Computed values

DFT-PBE run on monoclinic rubidium strontium barium bromide (Rb2SrBaBr6) (space group P2_1/c, No. 14) finished: ⟨d_NN⟩ (Ba site, 6-fold coordination) = 3.218 angstrom